Simulation summary

- WPtSe₂Te₂ [No. 6]: r2SCAN+rVV10 density of states within about 0.2 eV of the Fermi energy 0.332 states/eV per atom
- SnPbOBr₂ [No. 71]: DFT (r2SCAN) calculated band gap 1.74 eV